First-principles data

Ge(100)-(2×1):H with one H per dimer atom, reaction Ge-H* + MoOCl4 → Ge-(MoOCl4·H)*, supercell area 1.28 nm², p_gas = 10 Pa by transition-state theory on r²SCAN+rVV10 (remark: this method missed its lab check on sticking probabilities; a higher saddle may lie on the way; an electron probably moves on adsorption; the product can fall back, so it assumes a further step that takes 1 s; with estimated vibrations) → log10(net TOF / s⁻¹) at 150 °C, without competing reactions -11.8, log10(net TOF / s⁻¹) at 250 °C, without competing reactions -12.1, log10(net TOF / s⁻¹) at 350 °C, without competing reactions -12.3, log10(net TOF / s⁻¹) at 450 °C, without competing reactions -12.4
amorphous Al2O3 with 7.2×10¹⁴ OH/cm², (cyclopentadienyl)indium adsorbed on a full inhibitor layer of aniline (bound by aniline + OH* → C6H6N* + H2O; 4.5 per nm²), less one molecule per cell,, 1.11 nm² of surface per supercell by transition-state theory on r²SCAN+rVV10 (remark: not checked against measurements; one patch of a glass that a learned potential made; the slab has a lower form; with estimated vibrations) → Arrhenius parameter E_a of molecular desorption at 250 °C 0.34 eV, log10 A (s⁻¹), molecular desorption, 250 °C 16.1, lg(k_des/s⁻¹), molecular desorption, T = 150 °C 12.0, lg(k_des/s⁻¹), molecular desorption, T = 250 °C 12.8
clean (100)-oriented TiN surface, MoO2Cl2 adsorbed on a full inhibitor layer of butylsilane (bound by SiH3(nBu) → SiC4H11* + ½ H2; 5.6 per nm²), supercell area 1.78 nm², p_gas = 10 Pa by transition-state theory on optB88-vdW//r²SCAN+rVV10 (remark: not checked against measurements; it binds more strongly between the inhibitors; with estimated vibrations) → log10 of the equilibrium fractional coverage by the intact molecule at 400 °C, ignoring reactions -10.5
a-SiO2 surface covered with fluorine at 4.1 atoms/nm², reaction RuCp2 → Ru(C5H5)* + C5H5* (opening one of the surface's Si-O bonds; RuCp2 = bis(cyclopentadienyl)ruthenium), supercell area 1.45 nm², p_gas = 10 Pa by transition-state theory on r²SCAN+rVV10 (remark: this method missed its lab check on sticking probabilities; one patch of a glass that a learned potential made; the product can fall back, so it assumes a further step that takes 1 s; the slab has a lower form) → log10(net TOF / s⁻¹) at 150 °C, without competing reactions -44.6, log10(net TOF / s⁻¹) at 250 °C, without competing reactions -38.4, log10(net TOF / s⁻¹) at 350 °C, without competing reactions -34.1, log10(net TOF / s⁻¹) at 450 °C, without competing reactions -31.0
amino-functionalized HfO2(001) (monoclinic phase, μ-NH2 coverage 3.8/nm², μ-OH coverage 3.8/nm²), reaction MoCl5 → MoCl4* + Cl*, 1.06 nm² of surface per supercell by r²SCAN+rVV10 (remark: this method missed its lab check on barriers; a higher saddle may lie on the way; an unconfirmed saddle; the adsorbed molecule has a nearly broken bond; the saddle may be that of another motion; the slab has a lower form) → surface reaction barrier starting from the adsorbed state 0.06 eV
unpassivated (111)-oriented CoSi2 with a terminal Si-Co-Si trilayer, reaction C4H9S* → C4H8 + SH* at a full inhibitor layer of butanethiol (bound by BuSH → C4H9S* + H*; 3.6 per nm²), 1.10 nm² of surface per supercell by transition-state theory on rev-vdW-DF2//r²SCAN+rVV10 (remark: r2SCAN+rVV10 missed its lab check on layers' densities and losses; a higher saddle may lie on the way; a structure isn't fully relaxed; the loss may only thin the layer) → log10(net TOF / s⁻¹) at 150 °C, without competing reactions -5.1, log10(net TOF / s⁻¹) at 250 °C, without competing reactions -1.4, log10(net TOF / s⁻¹) at 350 °C, without competing reactions 1.0, log10(net TOF / s⁻¹) at 450 °C, without competing reactions 2.7
bare iridium(111), MoCl5 adsorbed on a full inhibitor layer of (dimethylamino)trimethylsilane (bound by SiMe3(NMe2) → SiC5H14N* + ½ H2; 1.9 per nm²), 1.59 nm² of surface per supercell by optB88-vdW//r²SCAN+rVV10 (remark: not checked against measurements; it binds more strongly between the inhibitors; the adsorbed precursor is ionized, so this holds only at about one per cell) → non-dissociative adsorption energy (negative if bound) -1.61 eV
bare Mo(110), reaction InCp → C5H4In* + H* (by C-H scission; InCp = (cyclopentadienyl)indium) at a full inhibitor layer of butanethiol (bound by BuSH → C4H9S* + ½ H2; 5.9 per nm²), 1.54 nm² cell by optB88-vdW//r²SCAN+rVV10 (remark: not checked against measurements; the inhibitors move aside, over an unknown barrier) → reaction energy from the separated reactants to the adsorbed products 1.62 eV
amorphous Si3N4, surface groups: 4.3 NH2/nm² + 4.3 NH/nm², reaction [C9H21NO3Si]H* + HfCl4 → [C9H21NO3Si]HfCl3* + HCl at a full inhibitor layer of (3-aminopropyl)triethoxysilane (bound by APTES → SiC9H22NO3* + H*; 1.7 per nm²), 1.16 nm² of surface per supercell by optB88-vdW//r²SCAN+rVV10 (remark: not checked against measurements; from a constrained structure, not a true saddle; its edge-sharing tetrahedra may be unusually reactive; one patch of a glass that a learned potential made; the products lie above the transition state; the reference layer relaxed to a lower form; the slab has a lower form) → apparent barrier (transition state vs. separated reactants) -0.17 eV
bare W(110), reaction Al(iBu)3 → Al(iBu)2* + iBu* (Al(iBu)3 = triisobutylaluminium) at a full inhibitor layer of (dimethylamino)trimethylsilane (bound by SiMe3(NMe2) → SiC5H14N* + ½ H2; 2.0 per nm²), less one molecule per cell,, 1.48 nm² cell, gas at 10 Pa by transition-state theory on optB88-vdW//r²SCAN+rVV10 (remark: not checked against measurements; from a constrained structure, not a true saddle; with estimated vibrations) → Arrhenius activation energy of the reaction from the adsorbed state at 250 °C 0.12 eV, lg(k/s⁻¹) for the reaction starting from the adsorbed state, 250 °C 11.9, log10(k_−1/s⁻¹) for the reverse step at 250 °C 11.6, log10 of the forward rate per site in s⁻¹ at 250 °C, ignoring the reverse reaction 4.2
bare Co(0001), reaction Ru(acac)2(CO)2 → Ru(acac)2(CO)* + CO* (Ru(acac)2(CO)2 = bis(acetylacetonato)dicarbonylruthenium), 1.47 nm² cell by optB88-vdW//r²SCAN+rVV10 (remark: r2SCAN+rVV10 missed its lab check on barriers; crowded by its periodic images; the adsorbed molecule has a nearly broken bond) → surface reaction barrier starting from the adsorbed state 0.57 eV
bare ruthenium(0001), reaction HfCp(NMe2)3 → C11H22HfN3* + H* (by C-H scission; HfCp(NMe2)3 = (cyclopentadienyl)tris(dimethylamido)hafnium) at a full inhibitor layer of butyltrihydroxysilane (bound by Si(nBu)(OH)3 → SiC4H11O3* + ½ H2; 5.1 per nm²), less one molecule per cell,, 1.57 nm² of surface per supercell by r²SCAN+rVV10 (remark: an unconfirmed saddle; the reference layer relaxed to a lower form) → Bader net atomic charge of the reacting Ru at the saddle point 0.01 e, Bader net atomic charge of the reacting C at the saddle point 0.54 e, Bader net atomic charge of the reacting H at the saddle point -0.22 e
bare c-TaN(100) (distorted), reaction Ta(NMe2)5 → Ta(NMe2)4* + NMe2* (Ta(NMe2)5 = pentakis(dimethylamido)tantalum) at a full inhibitor layer of acetic acid (bound by AcOH → C2H3O2* + ½ H2; 5.2 per nm²), less one molecule per cell,, supercell area 1.54 nm², p_gas = 10 Pa by transition-state theory on rev-vdW-DF2//r²SCAN+rVV10 (remark: not checked against measurements; from a constrained structure, not a true saddle; its electronic state is in doubt; the ideal slab's distortion is peculiar to this cell; with estimated vibrations) → Arrhenius activation energy of the reaction from the adsorbed state at 250 °C 1.86 eV, lg(k/s⁻¹) for the reaction starting from the adsorbed state, 250 °C -7.7, log10 of the forward rate per site in s⁻¹ at 250 °C, ignoring the reverse reaction -15.5
amorphous MoO3 with an OH density of 4.1 nm⁻², as a model of native Mo oxide, reaction C2H3O2* + H2O → AcOH + OH* at a full inhibitor layer of acetic acid (bound by AcOH + OH* → C2H3O2* + H2O; 4.1 per nm²), supercell area 1.46 nm², p_gas = 10 Pa by transition-state theory on r²SCAN+rVV10 (remark: this method missed its lab check on layers' densities and losses; an upper limit; from a constrained structure, not a true saddle; one patch of a glass that a learned potential made; the loss may only thin the layer; with estimated vibrations) → log10(net TOF / s⁻¹) at 150 °C, without competing reactions 0.8, log10(net TOF / s⁻¹) at 250 °C, without competing reactions 1.3, log10(net TOF / s⁻¹) at 350 °C, without competing reactions 1.6, log10(net TOF / s⁻¹) at 450 °C, without competing reactions 1.9
wz-CoO(0001) with 5.7 bridging OH nm⁻², as a model of the native oxide on cobalt, reaction C2H5O* + H2 → EtOH + H* at a full inhibitor layer of ethanol (bound by EtOH + OH* → C2H5O* + H2O; 5.7 per nm²), supercell area 1.40 nm², p_gas = 10 Pa by transition-state theory on rev-vdW-DF2//r²SCAN+rVV10 (remark: r2SCAN+rVV10 missed its lab check on layers' densities and losses; includes a rearrangement of the surface; the reference surface relaxed to a lower form; this method nearly closes the oxide's gap) → Arrhenius activation energy of the reaction from the adsorbed state at 250 °C 0.53 eV, lg(k/s⁻¹) for the reaction starting from the adsorbed state, 250 °C 6.2
4H-SiC(0001) surface with each outermost Si atom capped by a single H, reaction Mo(PhEt)2 → Mo(PhEt)* + PhEt (Mo(PhEt)2 = bis(ethylbenzene)molybdenum), 0.98 nm² of surface per supercell by HSE06-D3(BJ)//r²SCAN+rVV10 (remark: not checked against measurements; a structure isn't fully relaxed; on the hexagonally stacked one of this polytype's two terraces; the gaseous product is hardly bound there) → reaction energy from the separated reactants to the adsorbed products 0.79 eV
a-WO3 with 4.1 OH/nm² (W native oxide model), reaction MoO2(acac)2 → MoO2(acac)* + acac* (MoO2(acac)2 = bis(acetylacetonato)dioxomolybdenum), supercell area 1.46 nm², p_gas = 10 Pa by transition-state theory on r²SCAN+rVV10 (remark: this method missed its lab check on sticking probabilities; a higher saddle may lie on the way; an approximate top, which may be no true saddle; one patch of a glass that a learned potential made; with estimated vibrations) → Arrhenius activation energy of the reaction from the adsorbed state at 250 °C 0.93 eV, log10 of the forward prefactor in s⁻¹ at 250 °C, with the adsorbed state as the initial state 12.3, lg(k/s⁻¹) for the reaction starting from the adsorbed state, 250 °C 3.4, log10(k_−1/s⁻¹) for the reverse step at 250 °C 0.1, log10 of the forward rate per site in s⁻¹ at 250 °C, ignoring the reverse reaction 1.6
bare Cu(111), reaction Hf(OiPr)4 → C12H27HfO4* + H* (by C-H scission; Hf(OiPr)4 = tetraisopropoxohafnium) at a full inhibitor layer of butanethiol (bound by BuSH → C4H9S* + ½ H2; 6.1 per nm²), less one molecule per cell,, 1.48 nm² cell, gas at 10 Pa by transition-state theory on r²SCAN+rVV10 (remark: not checked against measurements; an unconfirmed saddle; with estimated vibrations) → log10 of the forward prefactor in s⁻¹ at 250 °C, with the adsorbed state as the initial state 12.5, lg(k/s⁻¹) for the reaction starting from the adsorbed state, 250 °C -5.3, log10 of the probability of reaction per gas-surface collision at 250 °C -17.5
clean TiSi2(001) with the C54 structure, reaction C3H9Si* → CH3* + C2H6Si* at a full inhibitor layer of (dimethylamino)trimethylsilane (bound by SiMe3(NMe2) → SiC3H9* + C2H6N*; 1.3 per nm²), 1.57 nm² of surface per supercell by transition-state theory on r²SCAN+rVV10 (remark: this method missed its lab check on layers' densities and losses; faster ways of decomposing weren't searched; the product can fall back, so it assumes a further step that takes 1 s; the products may lie far above their lowest places; the slab has a lower form; with estimated vibrations) → log10(net TOF / s⁻¹) at 150 °C, without competing reactions -6.8, log10(net TOF / s⁻¹) at 250 °C, without competing reactions -5.5, log10(net TOF / s⁻¹) at 350 °C, without competing reactions -4.6, log10(net TOF / s⁻¹) at 450 °C, without competing reactions -4.0
AlN(0001) with θ(NH2) = 0.75 and θ(NH3) = 0.25 on top-layer Al, holding the chemisorbed fragment from N-H* + MoOF4 → N-MoOF3* + HF, reaction MoOF3* + H2 → MoHF3(OH)*, supercell area 1.00 nm², p_gas = 10 Pa by transition-state theory on r²SCAN+rVV10 (remark: not checked against measurements; the adsorbed and transition states count from slightly different forms of the surface; the polar slab has an unscreened field; the precursor's own reaction is doubtful; the product can fall back, so it assumes a further step that takes 1 s; the reference surface relaxed to a lower form; with estimated vibrations) → log10(net TOF / s⁻¹) at 150 °C, without competing reactions -22.2, log10(net TOF / s⁻¹) at 250 °C, without competing reactions -20.2, log10(net TOF / s⁻¹) at 350 °C, without competing reactions -18.8, log10(net TOF / s⁻¹) at 450 °C, without competing reactions -17.9
H-passivated Si(110) with a single H bonded to every outermost Si atom, reaction Mo(CO)6 → Mo(CO)5* + CO, 1.25 nm² of surface per supercell by HSE06-D3(BJ)//r²SCAN+rVV10 (remark: r2SCAN+rVV10 missed its lab check on barriers) → surface reaction barrier starting from the adsorbed state 1.43 eV, apparent barrier (transition state vs. separated reactants) 1.00 eV
amorphous InGaZnO4 with 6.9 OH per nm², reaction Ru(PhEt)(Et-chd) → Ru(PhEt)* + Et-chd (Ru(PhEt)(Et-chd) = (1-ethyl-1,4-cyclohexadiene)(ethylbenzene)ruthenium), 1.16 nm² cell by optB88-vdW//r²SCAN+rVV10 (remark: r2SCAN+rVV10 missed its lab check on barriers; a lower path may exist; one patch of a glass that a learned potential made; the saddle may be that of another motion; the slab has a lower form) → apparent barrier (transition state vs. separated reactants) 0.14 eV
Si0.5Ge0.5(100) surface in which each Si–Ge dimer has OH on Si and H on Ge, with the OH alternating between the two sides of the row, reaction O-H* + MoCl5 → O-MoCl4* + HCl at a full inhibitor layer of (dimethylamino)trimethylsilane (bound by SiMe3(NMe2) + H* → SiC3H9* + C2H7N; 3.3 per nm²), less one molecule per cell,, supercell area 1.22 nm², p_gas = 10 Pa by transition-state theory on r²SCAN+rVV10 (remark: not checked against measurements; an electron may have moved between the precursor and the surface; one random arrangement of the alloy; with estimated vibrations) → Arrhenius activation energy of the reaction from the adsorbed state at 400 °C 0.82 eV, log10 of the forward prefactor in s⁻¹ at 400 °C, with the adsorbed state as the initial state 11.6, lg(k/s⁻¹) for the reaction starting from the adsorbed state, 400 °C 5.5, log10(k_−1/s⁻¹) for the reverse step at 400 °C 7.1, log10 of the probability of reaction per gas-surface collision at 400 °C -3.6